First-principles data

hafnium silicide Hf3Si (P42/n), (111) surface by r²SCAN -> surface energy 2.16 J/m2
copper indium gallium oxide Cu2InGaO4 (P-3m1), (11-20) surface by r²SCAN -> surface energy 0.86 J/m2